Computed values

At the DFT-r2SCAN level, LaNiIn3 (I4mm) shows a colour CIELAB (L*) of 78, a colour CIELAB (a*) of -1, a colour CIELAB (b*) of 2 and a colour CIELAB (C*) of 2. At the DFT-r2SCAN level, Ga2Ba3Si4 (C2/m) shows a colour CIELAB (L*) of 65, a colour CIELAB (a*) of -4, a colour CIELAB (b*) of -4 and a colour CIELAB (C*) of 6. At the DFT-r2SCAN level, MgZn2-type Al2Ca shows a colour CIELAB (L*) of 80, a colour CIELAB (a*) of 1, a colour CIELAB (b*) of -3 and a colour CIELAB (C*) of 3. According to DFT-r2SCAN, PtCaGe (Pnma) has a colour CIELAB (L*) of 76, a colour CIELAB (a*) of 1, a colour CIELAB (b*) of 19 and a colour CIELAB (C*) of 19. According to DFT-r2SCAN, Pt3La2Si5 (Ibam) has a colour CIELAB (L*) of 74, a colour CIELAB (a*) of 0.00, a colour CIELAB (b*) of 0.00 and a colour CIELAB (C*) of 0.00. According to DFT-r2SCAN, Cd2Gd (P6/mmm) has a colour CIELAB (L*) of 78, a colour CIELAB (a*) of 2, a colour CIELAB (b*) of 11 and a colour CIELAB (C*) of 11. According to DFT-r2SCAN, BaAu4Ga (C2/m) has a colour CIELAB (L*) of 85, a colour CIELAB (a*) of -2, a colour CIELAB (b*) of 7 and a colour CIELAB (C*) of 7. At the DFT-r2SCAN level, Pd2Y3Si4 (C2/m) shows a colour CIELAB (L*) of 74, a colour CIELAB (a*) of 4, a colour CIELAB (b*) of 14 and a colour CIELAB (C*) of 15. According to DFT-r2SCAN, Al2MnCr3 (P4mm) has a colour CIELAB (L*) of 77, a colour CIELAB (a*) of -2, a colour CIELAB (b*) of 1 and a colour CIELAB (C*) of 2. According to DFT-r2SCAN, In3Pd12Ta (P4/mmm) has a colour CIELAB (L*) of 85, a colour CIELAB (a*) of 0.00, a colour CIELAB (b*) of 8 and a colour CIELAB (C*) of 8. According to DFT-r2SCAN, WTaHf (Imma) has a colour CIELAB (L*) of 80, a colour CIELAB (a*) of -1, a colour CIELAB (b*) of -4 and a colour CIELAB (C*) of 4. According to DFT-r2SCAN, Sn5In (Cmmm) has a colour CIELAB (L*) of 94, a colour CIELAB (a*) of -1, a colour CIELAB (b*) of -1 and a colour CIELAB (C*) of 1. According to DFT-r2SCAN, GaZn12Au6 (R-3) has a colour CIELAB (L*) of 88, a colour CIELAB (a*) of -1, a colour CIELAB (b*) of -1 and a colour CIELAB (C*) of 1. According to DFT-r2SCAN, Mo2Sc3Si3 (P6_3/mcm) has a colour CIELAB (L*) of 78, a colour CIELAB (a*) of 0.00, a colour CIELAB (b*) of 4 and a colour CIELAB (C*) of 4. At the r2SCAN+rVV10 level, La6SbP2Se3 (C2/m) shows a colour CIELAB (L*) of 57, a colour CIELAB (a*) of -6, a colour CIELAB (b*) of -4 and a colour CIELAB (C*) of 8. According to DFT-r2SCAN, Pt2NiZr (P4/mmm) has a colour CIELAB (L*) of 81, a colour CIELAB (a*) of 2, a colour CIELAB (b*) of -3 and a colour CIELAB (C*) of 4. According to DFT-r2SCAN, In4Y3Ge (I4/mcm) has a colour CIELAB (L*) of 78, a colour CIELAB (a*) of 3, a colour CIELAB (b*) of 0.00 and a colour CIELAB (C*) of 3. According to DFT-r2SCAN, BiCuPd4 (C2/m) has a colour CIELAB (L*) of 81, a colour CIELAB (a*) of 1, a colour CIELAB (b*) of 2 and a colour CIELAB (C*) of 3. According to DFT-r2SCAN, Y2Rh5ZnGa2 (P4/mbm) has a colour CIELAB (L*) of 79, a colour CIELAB (a*) of -1, a colour CIELAB (b*) of 10 and a colour CIELAB (C*) of 10. At the DFT-r2SCAN level, Ca2Pt5InAl2 (P4/mbm) shows a colour CIELAB (L*) of 85, a colour CIELAB (a*) of -2, a colour CIELAB (b*) of 7 and a colour CIELAB (C*) of 7. According to r2SCAN+rVV10, Ag3K4Cl10 (I4/mmm) has a colour CIELAB (L*) of 41, a colour CIELAB (a*) of 22, a colour CIELAB (b*) of 40 and a colour CIELAB (C*) of 46. At the DFT-r2SCAN level, GaZn2CuLa (Imm2) shows a colour CIELAB (L*) of 80, a colour CIELAB (a*) of 1, a colour CIELAB (b*) of 1 and a colour CIELAB (C*) of 2. According to DFT-r2SCAN, NbMoSi (P-62m) has a colour CIELAB (L*) of 81, a colour CIELAB (a*) of 0.00, a colour CIELAB (b*) of 2 and a colour CIELAB (C*) of 2. According to DFT-r2SCAN, Ga3PtLa2 (Fmmm) has a colour CIELAB (L*) of 71, a colour CIELAB (a*) of 1, a colour CIELAB (b*) of 2 and a colour CIELAB (C*) of 3.